First-principles data

[DFT (LDA)] Ti3ZnAl3Si2 [P-62m]: formation energy = -0.5 eV/atom
[DFT-PBEsol] La2AgF8 [C2/m]: formation energy = -3.2 eV/atom
[AM05] NiZnAl [P42/mmc]: formation energy = -0.3 eV/atom
[PET-OMat-S+D3(BJ) (machine-learned potential)] Ca2NBr [R-3m]: formation energy = -1.7 eV/atom
[hybrid DFT (HSE06)] Sr2GaAuN [P4/mmm] (remark: doubtful: it includes the strain energy of another functional's geometry): formation energy = -0.4 eV/atom
[r2SCAN+D3(BJ)] TaVMoS6 [P3m1] (remark: doubtful): formation energy = -1.1 eV/atom
[AM05] PtAu2Al [I-4m2]: formation energy = -0.4 eV/atom
[hybrid DFT (HSE06)] Ca3SeSi2C [Cmmm]: formation energy = -0.5 eV/atom
[DFT-PBEsol] Tl3ClBr2 [P-3m1]: formation energy = -0.9 eV/atom
[DFT (LDA)] LiHfNO [P-6m2]: formation energy = -2.4 eV/atom
[mBEEF] Ba2CdO3 [P-3m1]: formation energy = -2.2 eV/atom
[DFT (r2SCAN)] MgPbP2 [I-42d]: formation energy = -0.2 eV/atom